formula	method	remark	result
Ta₂Co/GaSb (001) metal-semiconductor junction	r2SCAN with HSE06 band edges	this method failed its lab check	electron barrier 0.45 eV; hole barrier 0.09 eV
PtGe₂ (110) (Pnnm)/SrTiO₃ (100) (Pm3̄m) Schottky contact	r2SCAN+rVV10 with HSE06 band edges	this method failed a lab check: a barrier's change between two metals on one substrate	electron barrier 0.34 eV; hole barrier 2.99 eV
Ta₃Au/AlN (0001̄) metal-semiconductor junction	r2SCAN with HSE06 band edges	this method failed its lab check	electron barrier 1.87 eV; hole barrier 3.74 eV
Ni₂In/α-Ga₂O₃ (0001) metal-semiconductor junction	r2SCAN with HSE06 band edges	this method failed its lab check	electron barrier 1.30 eV; hole barrier 3.32 eV
CaTi₂O₄ (001) (Cmcm)/Si₃Ge (210) (P4̄m2) [diamond structure (310)] Schottky contact	r2SCAN+rVV10 with HSE06 band edges	this method failed a lab check: a barrier's change between two metals on one substrate	electron barrier 0.71 eV; hole barrier 0.12 eV
Re(0001) on Si2N2O(010) (sinoite structure)	r2SCAN+rVV10 with HSE06 band edges	-	electron barrier 4.05 eV
FeNi₃ (110) (Pm3̄m)/NiWO₄ (120) (P2/c) Schottky contact	r2SCAN+rVV10 with HSE06 band edges	this method failed a lab check: a barrier's change between two metals on one substrate	electron barrier 1.00 eV; hole barrier 2.89 eV
TaPd3 on O-terminated diamond(001)	r2SCAN with HSE06 band edges	this method failed its lab check	electron barrier 1.48 eV; hole barrier 3.81 eV